First-principles data

1. ordered Sc0.125Al0.875N in Cm: DFT-PBEsol mean electron mass 0.31 m_e
2. CdSnSiGeO7 in P1, -2.4% uniaxial strain along [010]: DFT-PBEsol mean electron mass 0.30 m_e
3. ordered BaZr0.5Ti0.5O3 in Fm-3m, +1.5% uniaxial strain along [110]: DFT-PBEsol (remark: doubtful: the result may have an error that comes from the set-up or the analysis) mean electron mass 0.59 m_e
4. ordered In0.5Ga0.5S0.5Te0.5 in Pmn2_1, +3% uniaxial strain along [100]: revPBE+D3(BJ) mean electron mass 0.24 m_e
5. B6Sb in R-3m: DFT (LDA) mean electron mass 0.22 m_e
6. MgPb3Se2Te2 in P3m1: GLLB-SC (remark: doubtful) mean electron mass 0.71 m_e
7. LaYAl2O6 in R32: DFT-PBEsol mean electron mass 1.29 m_e
8. Si2GeO6 in C222, +2% uniaxial strain along [100], other dimensions held: PBEsol+D3 mean electron mass 1.47 m_e
9. Ba3Pb3V4S16 in C2/m: DFT-PBEsol mean electron mass 0.95 m_e
10. Ga3SbN4 in Cm, on the lattice of Ga3AlN4: WC mean electron mass 0.46 m_e
11. willemite-II Si3N4 in I-43d, +3% biaxial strain in the (001) plane, other dimensions held: DFT-PBEsol (remark: doubtful) mean electron mass 0.67 m_e; vs measured: Si3N4 (amorphous): electron mass 0.5 m_e (film, approximate value)
12. ZnGaAlO4 in Imma, +2.4% biaxial strain in the (001) plane: DFT-PBEsol mean electron mass 0.28 m_e
13. BeHgZnTe3 in Cm: DFT-PBEsol mean electron mass 0.09 m_e
14. bixbyite Y2O3: DFT-PBEsol mean electron mass 0.52 m_e
15. YGaN2 in Pmc2_1: DFT-PBEsol mean electron mass 0.24 m_e
16. Ga3TeSe2 in Cm, -3.6% biaxial strain in the (001) plane, other dimensions held: PBE+D3(BJ) mean electron mass 0.25 m_e